Simulation summary

We ran rev-vdW-DF2 on Ge2Ga2S5 (P-3m1) and found that its a-axis lattice constant is 3.659 Å, its c is 15.00 Å, its crystal density is 4.250 g/cm³ and its mean nearest-neighbour distance is 2.525 Å.
When beryllium silicon nitride (No. 187) is calculated with DFT (LDA), the N(E) within ~0.2 eV of E_F is 0.103 states/eV per atom.
We ran mBJ on NaSbSeTe (No. 156) and found that its hole eff. mass (directional harmonic avg.) is 0.128 m₀.
We ran DFT (LDA) on CSi7 (R3m) and found that its N(E) within ~0.2 eV of E_F is 0.083 states/eV per atom.